trigonal Al2BP2As (P3m1, No. 156), neutral missing arsenic atom, 54-atom supercell by MGGAC => net spin magnetic moment per cell 1 Bohr magnetons, highest spin magnetic moment among all atomic sites 0.194 Bohr magnetons
tetragonal Zn3FeY4 (P4/mmm, No. 123), magnesium at the zinc position (14-fold site), 1 out of 12 by DFT (PBEsol) => energy of substitution 0.61 eV
rhombohedral Sn4AuCo2 (R-3m, No. 166), copper at the cobalt position, 1 out of 8 by rMS-RPBEl (remark: doubtful: it includes the strain energy of another functional's geometry) => energy of substitution -0.05 eV
orthorhombic Zr5Si2As (Fmmm, No. 69), neutral interstitial silicon, 32-atom supercell by hybrid DFT (HSE06) => D(E) averaged from about 0.4 eV below to about 0.4 eV above EF 0.525 states/eV per atom
rhombohedral SnBi2CaO6 (R3, No. 146), antimony at the tin position, 1 out of 4 by TM (remark: doubtful: it includes the strain energy of another functional's geometry) => energy of substitution 1.84 eV
LiCd2GaS4 (I-42m), Au substituting for Cd, 1 in 8 by DFT (r2SCAN) (remark: doubtful: two programs disagree under PBEsol) => mean dopant–neighbour distance over the 4 closest atoms 2.480 Å
orthorhombic Ir2Y7Te2 (Imm2, No. 44) by DFT (PBEsol) => D(E) averaged from about 0.4 eV below to about 0.4 eV above EF 0.808 states/eV per atom
cubic RhKCs2F6 (Fm-3m, No. 225), (110) face, film 9.6 angstroms in thickness by hybrid DFT (HSE06) => theoretical electronic band gap 4.22 eV
trigonal Zn7MgS8 (P3m1, No. 156), neutral missing zinc atom (site 1 of 3), 32-atom supercell by DFT (r2SCAN) => average outward displacement of the defect's nearest neighbors -0.024 Å, largest host-atom relaxation distance 0.074 Å
rhombohedral Pb2ZrTiO6 (PZT 50/50) (R3m, No. 160), gold at the lead position (site 2 of 2), 1 out of 8 by DFT (PBEsol) => energy of substitution 4.12 eV
ZnSnPAs (I212121) by hybrid DFT (HSE06) => cell length a 5.759 Å, unit cell dimension b 5.786 Å, unit-cell edge length c 11.58 Å
monoclinic Rb5KBr6 (Cm, No. 8) by PET-OMAD-S+D3(BJ) (machine-learned potential) => mean atomic volume 36.8 Å3/atom